DFT results

crystal & symmetry & method & result \\
\hline
CuLaBaO$_{4}$ & I4mm, #107 & r²SCAN shifted to the HSE06 gap & zero-frequency electronic refractive index 2.76; ε$_{inf}$ 7.60; n at 589 nm 4.03; birefringence in the long-wavelength limit 0.243; Δn(589 nm) 1.273; direct absorption edge (α = 1 μm⁻¹) 1.93 eV \\
K$_{2}$AtCl & R$\bar{3}$m, #166 & r²SCAN shifted to the HSE06 gap + SOC & zero-frequency electronic refractive index 1.74; ε$_{inf}$ 3.01; n at 589 nm 1.78; birefringence in the long-wavelength limit 0.008; Δn(589 nm) 0.006; Abbe's number 20 \\